InVTe₄ (indium vanadium telluride) [P2/m] by r2SCAN meta-GGA -> total magnetic moment per atom 0.2 μB/atom
Mo3ZrS8 [P-6m2] by GFN1-xTB (tight binding) (remark: doubtful: it relaxed to a cell whose proportions differ from the given one's by over 8%) -> VRH shear modulus G 20.96 GPa, Young's modulus (Voigt–Reuss–Hill average) 55.63 GPa, c11 138.8 GPa, c12 51.16 GPa, c13 14.09 GPa